First-principles data

hexagonal Nb<sub>4</sub>VCN<sub>4</sub> (P-6m2, #187) | PBEsol+DMFT | calculated band gap 0.00 eV
rhombohedral magnesium lutetium tin oxide (MgLu<sub>2</sub>SnO<sub>6</sub>) (R-3, #148), same cell size and shape as MgLa<sub>2</sub>SnO<sub>6</sub> | DD-RSH-CAM | calculated band gap 6.47 eV
orthorhombic MgZn<sub>3</sub>Se<sub>3</sub>Te (Pmm2, #25), same cell size and shape as CdZn<sub>3</sub>Se<sub>3</sub>Te | r2SCAN+rVV10 | calculated band gap 1.58 eV
orthorhombic HfRhNiCu intermetallic (Pmmm, #47) | LDA | calculated band gap 0.00 eV
cubic cesium rubidium gold bromide (CsRbAuBr) (F-43m, #216) | r2SCAN | calculated band gap 3.49 eV
monoclinic zirconium tin platinum sulfide (ZrSnPtS<sub>6</sub>) (Cm, #8) | r2SCAN | calculated band gap 1.38 eV
orthorhombic Ba<sub>2</sub>Pd<sub>2</sub>SiGe<sub>5</sub> (Amm2, #38), sheared by +1.2% between the [010] and [100] axes | HSE06 | calculated band gap 0.00 eV
tetragonal RhNi<sub>2</sub>Zn<sub>3</sub> intermetallic (P4/mmm, #123) | HSE06 | calculated band gap 0.00 eV
rhombohedral titanium gallium nitride (Ti<sub>2</sub>GaN) (R-3m, #166), at 5 GPa | r2SCAN | calculated band gap 0.00 eV
TiO (P-62m) | GFN1-xTB (tight binding) | calculated band gap 0.00 eV
2H-tin(IV) sulfide, sheared by +1.5% between the [11-20] and [1-100] axes | HSE06+D3(BJ) | calculated band gap 2.26 eV; vs lab value: unstrained SnS2 (berndtite, P-3m1): band gap 2.1 eV
tetragonal beryllium mercury sulfide (BeHgS<sub>2</sub>) (P-4m2, #115), -2.25% [001] uniaxial strain, lateral dimensions fixed | PBEsol | calculated band gap 1.14 eV
rhombohedral ordered Cd<sub>0.75</sub>Hg<sub>0.25</sub>Te (R3m, #160) | HSE06 | calculated band gap 0.90 eV; vs lab value: Cd0.75Hg0.25Te (alloy, F-43m): optical gap 1.03 eV (film, electrodeposited, annealed at 300 C, optical absorption)
monoclinic tin bismuth telluride (Sn<sub>2</sub>Bi<sub>2</sub>Te<sub>5</sub>) (Cm, #8) | HSE06 | calculated band gap 0.00 eV
AgCuHgSnS4 (I-4), +0.5% biaxial strain in the (100) plane | B3LYP | calculated band gap 1.02 eV
LT-TiPtGe | QSGW | calculated band gap 1.48 eV
YAuSi (P63mc) | BEEF-vdW | calculated band gap 0.00 eV
orthorhombic SnPb<sub>3</sub>C<sub>2</sub>Ge<sub>2</sub> (Pmm2, #25), (001)-plane biaxial strain: -0.8% | r2SCAN | calculated band gap 0.00 eV
orthorhombic Cs<sub>2</sub>PbBrI<sub>3</sub> (Immm, #71), (001)-plane biaxial strain: +1.6% | HSE06 | calculated band gap 2.55 eV
monoclinic cesium sodium potassium iodide (CsNaK<sub>2</sub>I<sub>4</sub>) (P2/m, #10) | HSE06 | calculated band gap 4.52 eV
ZrSe2 (I-42d) | SCAN+rVV10 | calculated band gap 1.73 eV; vs lab value: ZrSe2 (phase not stated): band gap 1.2 eV (single crystal, 298 K, indirect, E perpendicular to c, optical transmission)
Zn4Si (Im-3m) | HISS | calculated band gap 0.00 eV
hexagonal sodium cadmium phosphide (NaCdP) (P6<sub>3</sub>/mmc, #194) | B3LYP | calculated band gap 1.28 eV
tetragonal YCuZnAl<sub>2</sub> intermetallic (I4mm, #107) | HSE12s | calculated band gap 0.00 eV
orthorhombic K<sub>3</sub>F<sub>2</sub>Br (Immm, #71), +3% strain applied along the [100] axis | DD-r2SCANH | calculated band gap 8.43 eV
rhombohedral lead cadmium selenide (Pb<sub>4</sub>CdSe<sub>5</sub>) (R-3m, #166) | HSE06 | calculated band gap 0.79 eV
trigonal vanadium platinum telluride (VPtTe<sub>4</sub>) (P-3m1, #164) | PBEsol+DMFT | calculated band gap 0.00 eV
monoclinic sodium yttrium silver selenide (NaY<sub>2</sub>AgSe<sub>4</sub>) (P2/m, #10) | PBEsol | calculated band gap 1.39 eV
monoclinic gallium(II) telluride (C2/m, #12), +3% strain applied along the [010] axis | HSE06+D3(BJ) | calculated band gap 1.36 eV; vs lab value: unstrained GaTe (layered, C2/m): band gap 1.8 eV (0 K)
RbPSe3 (Immm) | SCAN+rVV10 | calculated band gap 1.08 eV
tetragonal magnesium cadmium zinc oxide (Mg<sub>2</sub>CdZnO<sub>4</sub>) (I-42m, #121), (001)-plane biaxial strain: +0.8% | TASK | calculated band gap 2.91 eV
tetragonal HfTiZnCu intermetallic (P4mm, #99) | r2SCAN | calculated band gap 0.00 eV